DFT results

Within r2SCAN+rVV10//rev-vdW-DF2, SiH₃/CoSi₂(111) (Si-terminated) with 2.7 Cp/nm² preadsorbed (slab cell with a surface area of 1.49 nm²) (remark: the same calculation in rev-vdW-DF2 missed its lab check on clean surfaces; the search may have missed a lower arrangement of the layer) is found to have a formation energy (against SiH4(g) and H2(g)) of -0.51 eV.